Simulation summary

Compound & Symmetry & Functional & Result \\
\hline
Pt$_{5}$Rh$_{5}$Mo$_{2}$ & #12 & r²SCAN & stiffness coefficient c$_{11}$ 412 GPa; stiffness coefficient c$_{12}$ 215 GPa; stiffness coefficient c$_{13}$ 202 GPa; stiffness coefficient c$_{22}$ 433 GPa; stiffness coefficient c$_{23}$ 217 GPa; stiffness coefficient c$_{33}$ 408 GPa \\
HfPt$_{2}$Si & #63 & r²SCAN & stiffness coefficient c$_{11}$ 330 GPa; stiffness coefficient c$_{12}$ 166 GPa; stiffness coefficient c$_{13}$ 170 GPa; stiffness coefficient c$_{22}$ 327 GPa; stiffness coefficient c$_{23}$ 130 GPa; stiffness coefficient c$_{33}$ 431 GPa \\
Fe$_{2}$La$_{2}$S$_{5}$ & #36 & r²SCAN & stiffness coefficient c$_{44}$ 27.3 GPa; stiffness coefficient c$_{55}$ 34.5 GPa; stiffness coefficient c$_{66}$ 35.5 GPa \\
MoTa$_{2}$Ti & #71 & r²SCAN & stiffness coefficient c$_{11}$ 297 GPa; stiffness coefficient c$_{12}$ 141 GPa; stiffness coefficient c$_{13}$ 134 GPa; stiffness coefficient c$_{22}$ 276 GPa; stiffness coefficient c$_{23}$ 130 GPa; stiffness coefficient c$_{33}$ 296 GPa \\
Co2NiGa3 & P4/mmm & r²SCAN & stiffness coefficient c$_{11}$ 239 GPa; stiffness coefficient c$_{12}$ 153 GPa; stiffness coefficient c$_{13}$ 146 GPa; stiffness coefficient c$_{33}$ 238 GPa; stiffness coefficient c$_{44}$ 111 GPa; stiffness coefficient c$_{66}$ 112 GPa \\
ordered Mg$_{1.5}$Zn$_{0.5}$Ag & #123 & r²SCAN & stiffness coefficient c$_{11}$ 80.9 GPa; stiffness coefficient c$_{12}$ 58.5 GPa; stiffness coefficient c$_{13}$ 59.2 GPa; stiffness coefficient c$_{33}$ 80.8 GPa; stiffness coefficient c$_{44}$ 57.5 GPa; stiffness coefficient c$_{66}$ 52.9 GPa \\
Pt$_{4}$Hf$_{3}$Sb$_{4}$ & #121 & r²SCAN & stiffness coefficient c$_{11}$ 185 GPa; stiffness coefficient c$_{12}$ 100 GPa; stiffness coefficient c$_{13}$ 98.7 GPa; stiffness coefficient c$_{33}$ 183 GPa; stiffness coefficient c$_{44}$ 59.9 GPa; stiffness coefficient c$_{66}$ 67.7 GPa \\
Zn$_{5}$Ag$_{4}$ & #139 & r²SCAN & stiffness coefficient c$_{11}$ 168 GPa; stiffness coefficient c$_{12}$ 55.1 GPa; stiffness coefficient c$_{13}$ 92.4 GPa; stiffness coefficient c$_{33}$ 125 GPa; stiffness coefficient c$_{44}$ 49.0 GPa; stiffness coefficient c$_{66}$ 4.2 GPa \\
AsP & #12 & r²SCAN+rVV10 & stiffness coefficient c$_{11}$ 52.3 GPa; stiffness coefficient c$_{12}$ 14.5 GPa; stiffness coefficient c$_{13}$ 38.0 GPa; stiffness coefficient c$_{22}$ 154 GPa; stiffness coefficient c$_{23}$ 67.8 GPa; stiffness coefficient c$_{33}$ 121 GPa \\
La$_{2}$Si$_{3}$O$_{9}$ & #12 & r²SCAN & stiffness coefficient c$_{44}$ 74.0 GPa; stiffness coefficient c$_{55}$ 91.4 GPa; stiffness coefficient c$_{66}$ 94.4 GPa; stiffness coefficient c$_{15}$ -34.3 GPa; stiffness coefficient c$_{25}$ -1.0 GPa; stiffness coefficient c$_{35}$ -19.2 GPa \\
Be$_{17}$Nb$_{2}$ & #166 & r²SCAN & stiffness coefficient c$_{11}$ 358 GPa; stiffness coefficient c$_{12}$ 48.2 GPa; stiffness coefficient c$_{13}$ 25.2 GPa; stiffness coefficient c$_{33}$ 381 GPa; stiffness coefficient c$_{44}$ 160 GPa; stiffness coefficient c$_{14}$ -11.2 GPa \\
Sn$_{5}$Sr$_{4}$Si$_{2}$ & #10 & r²SCAN & stiffness coefficient c$_{44}$ 30.4 GPa; stiffness coefficient c$_{55}$ 23.5 GPa; stiffness coefficient c$_{66}$ 28.0 GPa; stiffness coefficient c$_{15}$ -2.7 GPa; stiffness coefficient c$_{25}$ 0.6 GPa; stiffness coefficient c$_{35}$ 0.1 GPa \\